Crystal & Symmetry & Method & Remark & Enthalpy of mixing ΔH_mix from the I4/mmm end members NbAl3 and TiAl3 [meV/atom] \\
\hline
TiNbAl6 & Cmmm & PBE & doubtful: it includes the strain energy of another functional's geometry & 1.064 \\